Computed values

## Ni$_4$GeSi$_3$ (#6), -3% (001) biaxial strain, out-of-plane dimension fixed
PW91 results
density of states within about 0.2 eV of the Fermi energy: 0.277 states/eV per atom

## HfTiMn3Fe (P63/mmc)
PBE results
lattice parameter a: 4.744 Å
c: 16.25 Å

## GeSb$_2$Se$_2$Te$_2$, 2D sheet
HSE06@PBE results
remark: doubtful: the step to a band edge, which was taken from another method's bands, may not hold here
electron affinity: 4.90 eV

## ZnI2, sheet
r2SCAN results
remark: without LO-TO splitting
highest optical phonon frequency at Γ: 212 1/cm

## Sn2SiGe3 (Cm)
r2SCAN results
lattice parameter a: 15.64 Å
lattice constant b: 4.170 Å
c: 9.972 Å
ρ: 5.136 g/cm^3
mean nearest-neighbour distance: 2.503 Å
conventional-cell β: 106.0 °

## wurtzite AlN (P63mc)
PBEsol results
theoretical E$_g$: 4.21 eV
observed: band gap 6.2 eV (wurtzite, 300 K, direct)

## CaF2-type cobalt disilicide
PBE results
remark: without LO-TO splitting
highest optical phonon frequency at Γ: 332 1/cm

## cadmium silicon diphosphide (#122)
PBE results
electron band mass: 0.35 mₑ